First-principles data

AgZn2InTe4 (I-42m) by AMSET without the carriers' screening of phonons (r²SCAN's bands fitted to HSE06's, with spin-orbit coupling) => share of polar phonons in the pure crystal's scattering of holes at 600 K 93 %, ratio of the best axis's peak power factor with holes at 600 K by AMSET to the worst axis's at that doping 1.0, peak power factor with holes at 600 K by AMSET along the best axis 14.7 μW/(cm K²), conductivity with 10¹⁹ holes per cm³ at 600 K by AMSET 52 S/cm, mobility with 10¹⁹ holes per cm³ at 600 K by AMSET 32 cm²/(V s)
ZnInGaTe4 (I-4) by AMSET without the carriers' screening of phonons (r²SCAN's bands fitted to HSE06's, with spin-orbit coupling) => share of polar phonons in the pure crystal's scattering of holes at 600 K 91 %, ratio of the best axis's peak power factor with holes at 600 K by AMSET to the worst axis's at that doping 1.0, peak power factor with holes at 600 K by AMSET along the best axis 14.7 μW/(cm K²), conductivity with 10¹⁹ holes per cm³ at 600 K by AMSET 47 S/cm, mobility with 10¹⁹ holes per cm³ at 600 K by AMSET 29 cm²/(V s)
Tl2GeS3 (P-1) by AMSET without the carriers' screening of phonons (r²SCAN's bands fitted to HSE06's, with spin-orbit coupling) => share of polar phonons in the pure crystal's scattering of holes at 600 K 97 %, ratio of the best axis's peak power factor with holes at 600 K by AMSET to the worst axis's at that doping 7.2, peak power factor with holes at 600 K by AMSET along the best axis 9.4 μW/(cm K²), conductivity with 10¹⁹ holes per cm³ at 600 K by AMSET 4 S/cm, mobility with 10¹⁹ holes per cm³ at 600 K by AMSET 3 cm²/(V s)
Cd2ZnS3 (Cc) by AMSET without the carriers' screening of phonons (r²SCAN's bands fitted to HSE06's, with spin-orbit coupling) => share of polar phonons in the pure crystal's scattering of holes at 600 K 92 %, ratio of the best axis's peak power factor with holes at 600 K by AMSET to the worst axis's at that doping 1.1, peak power factor with holes at 600 K by AMSET along the best axis 15.2 μW/(cm K²), conductivity with 10¹⁹ holes per cm³ at 600 K by AMSET 11 S/cm, mobility with 10¹⁹ holes per cm³ at 600 K by AMSET 7 cm²/(V s)
ordered SnSe0.5S0.5 (Pmn21), temperature: 600, bands: hse06, carriers: holes, doping: 19 by AMSET without the carriers' screening of phonons (r²SCAN's bands fitted to HSE06's, with spin-orbit coupling) => share of polar phonons in the pure crystal's scattering of holes at 600 K 86 %, rate at which polar phonons scatter holes in the pure crystal at 600 K 107.1 per ps, Seebeck coefficient with 10¹⁹ holes per cm³ at 600 K by AMSET 366 μV/K
Cu2MgIn2S5 (Cm) by AMSET without the carriers' screening of phonons (r²SCAN's bands fitted to HSE06's, with spin-orbit coupling) => share of polar phonons in the pure crystal's scattering of holes at 600 K 93 %, ratio of the best axis's peak power factor with holes at 600 K by AMSET to the worst axis's at that doping 25.5, peak power factor with holes at 600 K by AMSET along the best axis 14.2 μW/(cm K²), conductivity with 10¹⁹ holes per cm³ at 600 K by AMSET 15 S/cm, mobility with 10¹⁹ holes per cm³ at 600 K by AMSET 10 cm²/(V s)
Sc2TeS2 (Immm) by AMSET without the carriers' screening of phonons (r²SCAN's bands fitted to HSE06's, with spin-orbit coupling) => share of polar phonons in the pure crystal's scattering of holes at 600 K 97 %, ratio of the best axis's peak power factor with holes at 600 K by AMSET to the worst axis's at that doping 13.7, peak power factor with holes at 600 K by AMSET along the best axis 11.6 μW/(cm K²), conductivity with 10¹⁹ holes per cm³ at 600 K by AMSET 64 S/cm, mobility with 10¹⁹ holes per cm³ at 600 K by AMSET 40 cm²/(V s)
SrSn2O3 (Pnma) by AMSET without the carriers' screening of phonons (r²SCAN's bands fitted to HSE06's, with spin-orbit coupling) => share of polar phonons in the pure crystal's scattering of holes at 600 K 95 %, ratio of the best axis's peak power factor with holes at 600 K by AMSET to the worst axis's at that doping 7.7, peak power factor with holes at 600 K by AMSET along the best axis 6.2 μW/(cm K²), conductivity with 10¹⁹ holes per cm³ at 600 K by AMSET 9 S/cm, mobility with 10¹⁹ holes per cm³ at 600 K by AMSET 5 cm²/(V s)